Task: estimate the r2SCAN result for CuIn4 (space group No. 139).
Answer: L* (CIELAB colour) 94, CIELAB a* -1, CIELAB b* (+ yellow, − blue) 0.00 and metric chroma C*ab 1